{"compound": "ordered Mg0.25Zn0.75O(11-20)", "space_group": "P3m1", "system": "d_slab = 6.5 Å", "method": "DFT-PBEsol", "surface energy σ [J m⁻²]": 1.13}
{"compound": "bismuth oxyselenide(1 0 1)", "space_group": "I4/mmm", "system": "d_slab = 3.7 Å", "method": "revPBE+D3(BJ)", "remark": "doubtful: it includes the strain energy of another functional's geometry", "surface energy σ [J m⁻²]": 0.93}
{"compound": "HfSnO4(1 0 0)", "space_group": "P-421m", "system": "d_slab = 9.7 Å", "method": "DFT-PBE", "surface energy σ [J m⁻²]": 1.17}
{"compound": "Al2CS(11-20)", "space_group": "R3m", "system": "d_slab = 6.9 Å", "method": "r2SCAN+D3(BJ)", "remark": "doubtful: it includes the strain energy of another functional's geometry", "surface energy σ [J m⁻²]": 1.46}
{"compound": "InAlN2", "space_group": "I-42d", "system": "(110) surface, 5.0 Å film", "method": "rev-vdW-DF2", "remark": "doubtful: it includes the strain energy of another functional's geometry", "surface energy σ [J m⁻²]": 2.03}
{"compound": "ordered Ge0.5SiSn0.5C(1 0 0)", "space_group": "I-4m2", "system": "d_slab = 5.2 Å", "method": "DFT-PBEsol", "remark": "doubtful: the cells may differ in a second way, such as a distortion that only some of them made, so their differences needn't come from the stated change", "surface energy σ [J m⁻²]": 1.48}
{"compound": "titanium monosilicide(0 1 0)", "space_group": "Cmmm", "system": "d_slab = 10.3 Å", "method": "DFT-r2SCAN", "surface energy σ [J m⁻²]": 1.19}
{"compound": "TiCrSb2(10-10)", "space_group": "P-3m1", "system": "d_slab = 10.5 Å", "method": "PW91", "remark": "doubtful: it includes the strain energy of another functional's geometry", "surface energy σ [J m⁻²]": 1.04}
{"compound": "B1 titanium(IV) carbide(1 1 0)", "system": "d_slab = 9.2 Å", "experiment": "TiC (Fm-3m): mean surface energy 1.19 J/m² (polycrystal)", "method": "DFT (LDA)", "remark": "doubtful: it includes the strain energy of another functional's geometry", "surface energy σ [J m⁻²]": 4.08}
{"compound": "CsGaSe3(0 1 0)", "space_group": "P21/c", "system": "d_slab = 6.4 Å", "method": "DFT (LDA)", "remark": "doubtful: it includes the strain energy of another functional's geometry", "surface energy σ [J m⁻²]": 0.17}
{"compound": "ordered W0.5Mo0.5(0 0 1)", "space_group": "P21/m", "system": "d_slab = 15.6 Å", "method": "MACE-MPA-0 (machine-learned potential)", "surface energy σ [J m⁻²]": 3.20}
{"compound": "Co3Si(0001)", "space_group": "P63/mmc", "system": "d_slab = 7.8 Å", "method": "r2SCAN+rVV10", "surface energy σ [J m⁻²]": 2.79}
{"compound": "Be3HgS2Se2", "space_group": "R3m", "system": "(11-20) surface, 3.6 Å film", "method": "PET-OMAD-S (machine-learned potential)", "surface energy σ [J m⁻²]": 0.23}
{"compound": "lanthanum hexaboride(1 1 0)", "space_group": "Pm-3m", "system": "d_slab = 11.7 Å", "method": "DFT-PBEsol", "surface energy σ [J m⁻²]": 3.03}
{"compound": "Nb3CN2(1 0 0)", "space_group": "C2/m", "system": "d_slab = 14.1 Å", "method": "DFT-PBEsol", "surface energy σ [J m⁻²]": 3.09}
{"compound": "ordered Ga0.5Al0.5P0.5As0.5(11-20)", "space_group": "P3m1", "system": "d_slab = 5.9 Å", "method": "DFT (LDA)", "remark": "doubtful: it includes the strain energy of another functional's geometry", "surface energy σ [J m⁻²]": 0.90}